amorphous InGaZnO$_{4}$ (a-InGaZnO$_{4}$), O atom (bonded to 1 In, 1 Ga and 2 Zn; 3.28 Å from the defect) at interstitial H (charge +1; as a hydroxyl; nearest metals Zn at 2.5 Å, Ga at 2.5 Å, In at 2.6 Å, In at 3.4 Å and In at 3.4 Å)
functional: HSE06 on r2SCAN geometries
remark: such values missed their lab check; a learned potential made the glass
¹⁷O C_Q: 3.66 MHz